Calculated properties

Q: What does hybrid DFT (HSE06) give for Pb4Se3Te(100) surface (space group P2_1/m) (t_film = 10.1 Å) (remark: doubtful: the cells may differ in a second way, such as a distortion that only some of them made, so their differences needn't come from the stated change)?
A: The γ_surf is 0.3 J m-2.

Task: estimate the r2SCAN+rVV10 result for Ta2WMoO11 (space group R3m).
Answer: ΔEf -2.6 eV per atom

Q: What does r2SCAN+D3(BJ) give for a Ga substitutional on Nb in AlB2-type niobium diboride (x_Ga = 12.5%)?
A: The near-Fermi-level density of states (DOS, window half-width ≈ 0.4 eV) is 0.342 states/eV per atom.

Q: What does DFT (PBEsol) give for a (100)-cut slab of Ta2WMo6 (about 12 Å thick, orientation given in the ordered crystal's axes, with titanium in place of the outermost molybdenum)?
A: The work function φ is 3.7 eV.

Q: What does DFT (PBEsol) give for Mo substituting for V in TiV2Co9 (space group P4/mmm) (1 in 8)?
A: The near-Fermi-level density of states (DOS, window half-width ≈ 0.4 eV) is 1.103 states/eV per atom.

Q: What does DFT (PBEsol) give for a Fe substitutional on Cu (site 1 of 2) in Cu3Si (tricopper silicide) (space group Pmmn) (1/24 substitution)?
A: The cell length a is 4.061 Å, the lattice parameter b is 5.082 Å, the c lattice constant is 4.454 Å, the mean dopant–neighbour distance over the 12 closest atoms is 2.534 Å and the volumetric strain based on volume per atom is -0.387 %.

Q: What does DFT (r2SCAN) give for TiCuSb(001) surface (space group I4/mmm) (t_film = 6.7 Å)?
A: The near-Fermi-level density of states (DOS, window half-width ≈ 0.2 eV) is 0.806 states/eV per atom.

Task: estimate the SCAN+rVV10 result for a neutral Hf monovacancy (next to 4 C and 2 N) in Hf8C5N3 (space group R-3m) (32 atoms per supercell, pure elements as reference) (remark: doubtful: it includes the strain energy of another functional's geometry).
Answer: defect formation energy 6.8 eV

Task: estimate the SG4 result for a (101)-cut slab of Ta4FeRh (thickness t ≈ 8 Å).
Answer: work function φ 4.3 eV

Q: What does DFT (r2SCAN) give for RuWO5 (space group Pmma)?
A: The cell length a is 6.882 Å, the lattice parameter b is 3.727 Å and the c lattice constant is 6.207 Å.

Task: estimate the mBEEF result for Mg2Pt5Cu (space group I4/mmm).
Answer: near-Fermi-level density of states (DOS, window half-width ≈ 0.4 eV) 0.578 states/eV per atom

Q: What does DFT (PBEsol) give for La5PtZn4(110) surface (space group P4/mmm) (t_film = 10.4 Å)?
A: The work function φ is 2.9 eV.

Q: What does SevenNet-0 (machine-learned potential) give for RuIrCo4(010) surface (space group Amm2) (t_film = 6.5 Å)?
A: The γ_surf is 2.8 J m-2.

Q: What does PET-OMAD-S (machine-learned potential) give for a Ti substitutional on Ta in ScTa2Al4 (space group I4/mmm) (1/8 substitution)?
A: The substitution energy E_sub is -0.4 eV.

Task: estimate the r2SCAN+rVV10 result for Co2PtNiCu4(11-20) surface (space group P3m1) (t_film = 6.4 Å) (remark: doubtful: it includes the strain energy of another functional's geometry).
Answer: γ_surf 2.2 J m-2

Q: What does r2SCAN+rVV10 give for an Ir substitutional on Cr in hexagonal chromium disilicide (1/9 substitution)?
A: The calculated E_gap (HOMO-LUMO) is 0.000 eV.